Computed values

Compound	Case	Functional	Magnetic moment summed over the atomic spheres of the SiH₂ at 8.61 fs [μ_B]	Magnetic moment summed over the atomic spheres of the SiH₂ at 18.56 fs [μ_B]	Magnetic moment summed over the atomic spheres of the SiH₂ at 29.89 fs [μ_B]	Magnetic moment summed over the atomic spheres of the SiH₂ at 48.21 fs [μ_B]	Magnetic moment summed over the atomic spheres of the SiH₂ at 79.01 fs [μ_B]	Magnetic moment summed over the atomic spheres of the SiH₂ at 114.21 fs [μ_B]
Si0.5Ge0.5(100)-(2×1), with one H on each dimer atom, then modified (added HCl: 0.8 per nm²)	recoil ejection of SiH2 from the surface, kick along the outward normal to the group SiH2 as a whole, which has 2 Si-Si bonds to the surface and whose Si lies 1.84 Å below the highest atom, 1.22 nm² cell at 0 K, one trajectory after a recoil of 6.202 eV	r2SCAN molecular dynamics	0.00	0.00	0.00	0.00	0.02	0.00